DFT results

Within RPBE on r²SCAN+rVV10 geometries, an orthorhombic (Pca2_1) Hf₀.₅Zr₀.₅O₂(001) ferroelectric capacitor with Mo(110) electrodes at zero bias (8 cation planes thick, ordered alloy, bcc Mo strained to fit the film, abrupt single-domain model, polarization counted from cubic fluorite, with Pt in place of the metal of the electrode's first plane at its top interface, polarized away from the top interface) (remark: not checked against measurements; an electrode reconstructed) is found to have a shift of the top interface's electron barrier from the unmodified interface's of 0.59 eV. Within LDA on r²SCAN+rVV10 geometries, a zero-bias junction of w-Al₀.₆₇Sc₀.₃₃N(0001) with Ti-terminated TiN(111) on both sides (8 cation planes thick, ordered alloy with zigzag chains of the rarer cation, rock-salt TiN strained to fit the film, abrupt single-domain model, with Pt in place of the metal of the electrode's first plane at its top interface, polarized toward the top interface) (remark: not checked against measurements; the electrode is strained by up to 5.6%; an electrode reconstructed) is found to have a shift of the top interface's electron barrier from the unmodified interface's of 0.49 eV.